DFT results

r2SCAN+U+rVV10 run on monoclinic V3OF11 (Pc) finished: electrons per atom (filled shells, V 3d) = 2.7, band centre from the valence band top (filled shells, V 3d) = -4.05 eV, electrons per atom (filled shells, O 2p) = 4.5, band centre from the valence band top (filled shells, O 2p) = -3.25 eV, electrons per atom (filled shells, F 2p) = 5.5, band centre from the valence band top (filled shells, F 2p) = -3.72 eV
r2SCAN meta-GGA run on orthorhombic In4Ni2Lu5 (Pbam) finished: electrons per atom (filled shells, Lu 5d) = 2.2, band centre from the Fermi level (filled shells, Lu 5d) = -2.33 eV, electrons per atom (filled shells, Lu 4f) = 14, band centre from the Fermi level (filled shells, Lu 4f) = -5.08 eV, electrons per atom (filled shells, Ni 3d) = 8.9, band centre from the Fermi level (filled shells, Ni 3d) = -2.01 eV
r2SCAN+rVV10 run on trigonal V2TiSe4S2 (P3m1) finished: electrons per atom (filled shells, Ti 3d) = 2.6, electrons per atom (filled shells, V 3d) = 3.8, band centre from the Fermi level (filled shells, V 3d) = -2.12 eV, electrons per atom (filled shells, Se 4p) = 4.4, band centre from the Fermi level (filled shells, Se 4p) = -2.95 eV, electrons per atom (filled shells, S 3p) = 4.5
r2SCAN meta-GGA run on tetragonal Sn2AgPdSr (I-4m2) finished: electrons per atom (filled shells, Sn 5p) = 3.2, band centre from the Fermi level (filled shells, Sn 5p) = -2.57 eV
r2SCAN meta-GGA run on orthorhombic Ga3IrBa4 (Pmm2) finished: electrons per atom (filled shells, Ba 5p) = 5.9, band centre from the Fermi level (filled shells, Ba 5p) = -14.15 eV, electrons per atom (filled shells, Ir 5d) = 8.5, band centre from the Fermi level (filled shells, Ir 5d) = -2.07 eV, electrons per atom (filled shells, Ga 4s) = 1.4, band centre from the Fermi level (filled shells, Ga 4s) = -6.08 eV
r2SCAN+U run on trigonal Pu2NaCs3Cl9 (P-3m1) finished: electrons per atom (filled shells, Cs 5p) = 6.0, band centre from the Fermi level (filled shells, Cs 5p) = -10.37 eV, electrons per atom (filled shells, Pu 6d) = 1.3, band centre from the Fermi level (filled shells, Pu 6d) = -5.76 eV, electrons per atom (filled shells, Pu 5f) = 5.6, band centre from the Fermi level (filled shells, Pu 5f) = -1.45 eV
r2SCAN+rVV10 run on monoclinic LuTl2LiBr6 (P2_1/c) finished: electrons per atom (filled shells, Br 4p) = 5.4, band centre from the valence band top (filled shells, Br 4p) = -1.70 eV
r2SCAN+rVV10 run on triclinic C7H11N3O2S (P-1) finished: electrons per atom (filled shells, C 2p) = 2.8, band centre from the valence band top (filled shells, C 2p) = -4.99 eV, electrons per atom (filled shells, H 1s) = 0.7, band centre from the valence band top (filled shells, H 1s) = -5.11 eV, electrons per atom (filled shells, O 2p) = 4.4, band centre from the valence band top (filled shells, O 2p) = -3.50 eV
r2SCAN meta-GGA run on orthorhombic ZnCu5Si (Cmcm) finished: electrons per atom (filled shells, Cu 3d) = 9.8, band centre from the Fermi level (filled shells, Cu 3d) = -3.51 eV, electrons per atom (filled shells, Zn 3d) = 10, band centre from the Fermi level (filled shells, Zn 3d) = -7.77 eV, electrons per atom (filled shells, Si 3p) = 3.6, band centre from the Fermi level (filled shells, Si 3p) = -4.41 eV
r2SCAN meta-GGA run on TiAl3 (I4/mmm) finished: electrons per atom (filled shells, Ti 3d) = 3.2, band centre from the Fermi level (filled shells, Ti 3d) = -1.63 eV, electrons per atom (filled shells, Al 3p) = 2.2, band centre from the Fermi level (filled shells, Al 3p) = -3.74 eV
r2SCAN meta-GGA run on tetragonal ZnFeLa2N (P4/mmm) finished: electrons per atom (filled shells, Zn 3d) = 9.9, band centre from the Fermi level (filled shells, Zn 3d) = -7.29 eV, electrons per atom (filled shells, N 2p) = 4.1, band centre from the Fermi level (filled shells, N 2p) = -4.29 eV
r2SCAN+rVV10 run on monoclinic Cs2GeOSeS (C2/m) finished: electrons per atom (filled shells, O 2p) = 5.0, band centre from the valence band top (filled shells, O 2p) = -3.25 eV, electrons per atom (filled shells, Se 4p) = 4.9, band centre from the valence band top (filled shells, Se 4p) = -0.88 eV, electrons per atom (filled shells, S 3p) = 4.9, band centre from the valence band top (filled shells, S 3p) = -1.13 eV